First-principles data

amorphous InGaZnO4 of low density (4.75 g/cm³), Ga atom (bonded to 4 O at 1.81 to 1.88 Å) (the higher in coupling of 2 such), defect-free, quenched sample 1
functional: HSE06 on r2SCAN geometries
remark: such values missed their lab check; a learned potential made the glass
C_Q (e²qQ/h) of ⁷¹Ga: 18.1 MHz

amorphous Ga-Zn mixed oxide with a molar Ga-to-Zn ratio of 5:1, Ga atom (neighbours O at 1.90, 1.90, 1.97 and 2.09 Å; H at 1.56 Å; nearest metal Ga at 2.92 Å; 1.56 Å from the defect) at interstitial H (charge -1; as H on metal; nearest metals Ga at 1.6 Å, Ga at 2.5 Å, Ga at 2.8 Å, Ga at 3.0 Å and Ga at 3.3 Å)
functional: LAK on r2SCAN geometries
remark: such values missed their lab check; a learned potential made the glass; usually not the lowest form at this charge
C_Q (e²qQ/h) of ⁷¹Ga: -27.1 MHz
EFG asymmetry parameter η: 0.66

amorphous In-Ga mixed oxide with a molar In-to-Ga ratio of 1:5, Ga atom (bonded to 5 O at 1.89 to 2.05 Å), defect-free, quenched sample 1
functional: r²SCAN
remark: such values missed their lab check; a learned potential made the glass
C_Q (e²qQ/h) of ⁷¹Ga: 15.4 MHz
EFG asymmetry parameter η: 0.23

Ga₂O₃ (amorphous), Ga atom (bonded to 6 O; 4.00 Å from the defect) at an O vacancy (charge 0; the missing O was bonded to 3 Ga; nearest metals Ga at 1.4 Å, Ga at 1.5 Å, Ga at 2.3 Å, Ga at 3.2 Å and Ga at 3.6 Å)
functional: LAK on r2SCAN geometries
remark: such values missed their lab check; a learned potential made the glass
C_Q (e²qQ/h) of ⁷¹Ga: -18.1 MHz

amorphous In-Ga-Zn-O (In:Ga:Zn = 2:1:1), Ga atom (bonded to 5 O; 2.47 Å from the defect) at interstitial H (charge -1; as a hydroxyl; nearest metals Ga at 2.5 Å, Ga at 2.6 Å, In at 2.7 Å, In at 2.7 Å and In at 2.8 Å)
functional: HSE06 on r2SCAN geometries
remark: such values missed their lab check; a learned potential made the glass; metals trap two of the electrons, and in HSE06 such forms are almost never as stable as charge +1; includes a lasting rearrangement of the glass
C_Q (e²qQ/h) of ⁷¹Ga: 20.2 MHz

amorphous In-Ga-Zn-O (In:Ga:Zn = 2:1:2), Ga atom (with a share of the trapped electrons; neighbours O at 1.86, 1.93 and 1.96 Å; nearest metal In at 2.70 Å; 1.8 Å from the defect) at an O vacancy (charge 0; the missing O was bonded to 3 In and 1 Ga; nearest metals Ga at 1.8 Å, In at 2.0 Å, In at 2.4 Å, In at 2.5 Å and Ga at 3.5 Å)
functional: r²SCAN
remark: such values missed their lab check; a learned potential made the glass
C_Q (e²qQ/h) of ⁷¹Ga: -14.0 MHz
EFG asymmetry parameter η: 0.33

amorphous In-Ga mixed oxide with a molar In-to-Ga ratio of 1:2, Ga atom (bonded to 4 O; 3.70 Å from the defect) at an O vacancy (charge 0; the missing O was bonded to 1 In and 2 Ga; nearest metals Ga at 1.6 Å, Ga at 1.8 Å, In at 2.2 Å, Ga at 3.2 Å and Ga at 3.5 Å)
functional: LAK on r2SCAN geometries
remark: such values missed their lab check; a learned potential made the glass
C_Q (e²qQ/h) of ⁷¹Ga: -15.8 MHz

amorphous In-Ga-Zn-O (In:Ga:Zn = 3:1:2), Ga atom (bonded to 4 O; 3.91 Å from the defect) at an O vacancy holding two H (charge 0; as two H on metals; the missing O was bonded to 4 In; nearest metals In at 1.9 Å, In at 2.2 Å, In at 2.4 Å, In at 2.4 Å and Ga at 3.4 Å)
functional: HSE06 on r2SCAN geometries
remark: such values missed their lab check; a learned potential made the glass
C_Q (e²qQ/h) of ⁷¹Ga: 21.0 MHz

amorphous Ga-Zn oxide (Ga:Zn = 1:1), Ga atom (bonded to 4 O; 2.71 Å from the defect) at interstitial H (charge +1; as a hydroxyl; nearest metals Ga at 2.2 Å, Zn at 2.4 Å, Zn at 2.5 Å, Zn at 2.6 Å and Ga at 2.7 Å)
functional: r²SCAN
remark: such values missed their lab check; a learned potential made the glass
C_Q (e²qQ/h) of ⁷¹Ga: 11.3 MHz
EFG asymmetry parameter η: 0.56

amorphous In-Ga-Zn-O (In:Ga:Zn = 1:3:2), Ga atom (bonded to 5 O; to 4 O without the defect; 3.84 Å from the defect) at an O vacancy holding one H (charge -1; as H on metal; the missing O was bonded to 1 In, 1 Ga and 1 Zn; nearest metals Zn at 1.8 Å, In at 2.3 Å, Ga at 2.8 Å, Zn at 3.2 Å and Ga at 3.5 Å)
functional: HSE06 on r2SCAN geometries
remark: such values missed their lab check; a learned potential made the glass; metals trap two of the electrons, and in HSE06 such forms are almost never as stable as charge +1; includes a lasting rearrangement of the glass
C_Q (e²qQ/h) of ⁷¹Ga: -15.7 MHz

amorphous Ga-Zn mixed oxide with a molar Ga-to-Zn ratio of 2:1, Ga atom (bonded to 4 O; 3.82 Å from the defect) at interstitial H (charge -1; as a hydroxyl; nearest metals Ga at 2.4 Å, Zn at 2.4 Å, Ga at 2.7 Å, Ga at 2.9 Å and Ga at 2.9 Å)
functional: LAK on r2SCAN geometries
remark: such values missed their lab check; a learned potential made the glass; metals trap two of the electrons, and in HSE06 such forms are almost never as stable as charge +1; includes a lasting rearrangement of the glass
C_Q (e²qQ/h) of ⁷¹Ga: 15.9 MHz

amorphous In-Ga mixed oxide with a molar In-to-Ga ratio of 3:1, Ga atom (bonded to 4 O at 1.80 to 1.91 Å), defect-free, quenched sample 2
functional: r²SCAN
remark: such values missed their lab check; a learned potential made the glass
C_Q (e²qQ/h) of ⁷¹Ga: 13.9 MHz
EFG asymmetry parameter η: 0.10

amorphous In-Ga-Zn-O (In:Ga:Zn = 4:2:3), Ga atom (bonded to 5 O; 3.15 Å from the defect) at interstitial H (charge -1; as a hydroxyl; nearest metals Ga at 2.3 Å, Zn at 2.5 Å, Zn at 2.5 Å, Zn at 2.5 Å and Ga at 2.6 Å)
functional: LAK on r2SCAN geometries
remark: such values missed their lab check; a learned potential made the glass; it may ionize in a larger cell; metals trap two of the electrons, and in HSE06 such forms are almost never as stable as charge +1
C_Q (e²qQ/h) of ⁷¹Ga: 26.7 MHz